First-principles data

Q: What does DFT-PBEsol give for an atomic O adsorbate on the (111)-oriented surface of cubic Al (Fm-3m) (unreconstructed, with the B step (close-packed, with a triangular microfacet), on the vicinal (332) surface with terraces 13.1 Å wide, one O per 8.5 Å of step, with O at the step, bonded to 2 Al of the step's edge)?
A: The height above the unrelaxed step edge is 0.70 Å, the offset from the unrelaxed step edge towards the lower terrace is 0.39 Å and the shortest O-Al distance is 1.75 Å.

Q: What does DFT-PBEsol give for an atomic C adsorbate on the (111)-oriented surface of cubic Ir (Fm-3m) (unreconstructed, with the B step (close-packed, with a triangular microfacet), on the vicinal (332) surface with terraces 12.5 Å wide, one C per 8.1 Å of step, with C at the step, bonded to 1 Ir of the step's edge)?
A: The height above the unrelaxed step edge is 1.52 Å, the offset from the unrelaxed step edge towards the lower terrace is 0.85 Å and the shortest C-Ir distance is 1.72 Å.